PBEsol on HSE06 geometries run on alpha-Al2O3, Co replacing Al, charge -2, spin 1, about C3 symmetry, nucleus: Al with 6 O at 1.77 to 2.02 Å, 3.18 Å from the atom with the most spin, mean of 3 alike finished: quadrupole coupling constant C_Q(²⁷Al) = -6.01 MHz, Voronoi spin population of the atom = 0.000 electrons
r²SCAN on HSE06 geometries run on wurtzite AlN (space group P63mc), pair made of Ti replacing Al and S replacing N, charge 0, spin 1, about C3v symmetry, nucleus: Al with 4 N at 1.89 to 1.93 Å, 4.35 Å from the atom with the most spin finished: quadrupole coupling constant C_Q(²⁷Al) = 3.54 MHz, Voronoi spin population of the atom = 0.006 electrons